DFT results

m-HfO2, complex formed by a La-on-Hf substitution and a La-on-Hf substitution, charge -1, spin 1/2, about C1 symmetry, nucleus: La with 7 O at 2.24 to 2.44 Å, part of the defect, 4.36 Å from the atom with the most spin / DD-PBE0 on HSE06 geometries (remark: this charge is never the stable one) / net spin on the atom (in its Voronoi cell): 0.002 electrons
4H-SiC, complex formed by a Sc-on-Si substitution and a Sc-on-Si substitution, 4H polytype, charge -1, spin 1/2, on the quasi-cubic site of Si and the quasi-cubic site of Si, about C1 symmetry, nucleus: Si with 4 C at 1.81 to 1.89 Å, 1.81 Å from the atom with the most spin, mean of 2 alike / r2SCAN on HSE06 geometries / net spin on the atom (in its Voronoi cell): -0.001 electrons